DFT results

We ran DFT (r2SCAN) on KLa₂O₅Pt (space group P4/mbm, #127) and found that its nearest neighbours (Pt–O) is 1.95 Å, its nearest neighbours (La–O) is 2.35 Å and its nearest neighbours (K–O) is 2.92 Å.